Calculated properties

HfBr4/a-Al2O3 with 7.2 surface OH groups per nm², coverage 0.90 per nm², intact
functional: r2SCAN+rVV10
remark: one small patch, and a learned potential made the glass; the surface is metastable, as it has a lower form; a bond of the surface opens
shortest Br(adsorbate)-Al(surface) bond length: 2.55 angstrom
shortest Hf(adsorbate)-O(surface) bond length: 2.19 angstrom
shortest O-H···Br hydrogen bond length, from surface H to acceptor Br: 2.50 angstrom
maximum adsorption-induced Br–Hf bond length change: 0.271 angstrom